Calculated properties

compound, symmetry, system, functional, unit-cell edge length a [Å], lattice parameter b [Å], c-axis lattice parameter [Å], crystallographic density Dx [g/cm³], mean nearest-neighbor separation [Å], shortest Pd–neighbor distance in the first coordination shell [Å]
PdPtNi2O4, C2/m, +2.4% biaxial strain in the (100) plane, LDA, 11.75, 2.880, 5.018, 9.544, 1.926, 1.961